Computed values

Compound; Space group; System; Theory; Result
Y4AgZn; P4/mmm; (110) surface, 5.0 Å film; DFT-HSE06; work function 2.97 eV
iron arsenide Fe5As; Cmmm, #65; (010) surface, 11.8 Å film; BEEF-vdW; "density of states within about 0.2 eV of the Fermi level 0.966 states/eV per atom; spin polarisation near the Fermi level -26.54 %; largest spin moment on one atom 2.635 μB"